Simulation summary

Ru$_7$Ir (space group #187); MACE-MPA-0 (machine-learned potential); formation energy: -0.01 eV/atom
tetragonal CHN (space group #107); SevenNet-0+D3(BJ) (machine-learned potential); formation energy: 0.23 eV/atom